DFT results

- Rh2AgAuP4O16 (C2/m): DFT-PBEsol (remark: doubtful: the cell and its end members may not have kept one structure) mixing enthalpy with respect to C2/m RhAgP2O8 and C2/m RhAuP2O8 -1.068 meV per atom